DFT results

formula  symmetry  theory  result
Y2MgS4  Pnma  r2SCAN meta-GGA  nearest-neighbour Mg–S distance 2.39 Å; nearest-neighbour Y–S distance 2.70 Å
Ba3Zn3In8  Immm  r2SCAN meta-GGA  atomic volume 27.6 A^3/atom
RbOH (rubidium hydroxide)  Cmc21  r2SCAN meta-GGA  O quadrupolar coupling magnitude 7.59 MHz; highest nuclear quadrupole resonance frequency of oxygen 2.28 MHz; principal component of the electric field gradient at the hydrogen site 3.98 ×10²¹ V/m²; quadrupole asymmetry parameter for hydrogen 0.00; H quadrupolar coupling magnitude 0.275 MHz; highest nuclear quadrupole resonance frequency of hydrogen 0.206 MHz
CsPdRu2O8  C2/m  r2SCAN shifted to the HSE06 gap  n (E ∥ b, λ = 589 nm) 2.72; n(589 nm) at 20° from the a axis 2.12; RI at 589 nm (33° from the c axis) 2.10